First-principles data

Cu7MgAu6 (space group No. 38); PBEsol (remark: doubtful: the cell and its end members may not have kept one structure); ΔH_mix relative to Au3Mg4 (I4/mmm) and Au3Cu4 (I4/mmm) 2.825 meV atom⁻¹
Cu2Mg2Au3 (space group No. 107); HSE06 (remark: doubtful: it includes the strain energy of another functional's geometry); ΔH_mix relative to Au3Mg4 (I4/mmm) and Au3Cu4 (I4/mmm) -44.62 meV atom⁻¹